One CO molecule in glassy SiO2 (most favorable site in one cell, center to nearest glass atom 3.07 Å before insertion, shortest contact after insertion 3.04 Å for C–O, no thermal motion) was studied in r2SCAN+rVV10 (remark: a learned potential made the glass), where its harmonic wavenumber of the guest with the glass held still (highest mode) equals 2180 cm-1, its harmonic wavenumber of the guest with the glass held still (2nd highest mode) equals 130 cm-1, its harmonic wavenumber of the guest with the glass held still (3rd highest mode) equals 100 cm-1, its harmonic wavenumber of the guest with the glass held still (4th highest mode) equals 80 cm-1, its harmonic wavenumber of the guest with the glass held still (5th highest mode) equals 50 cm-1 and its harmonic wavenumber of the guest with the glass held still (6th highest mode) equals 40 cm-1.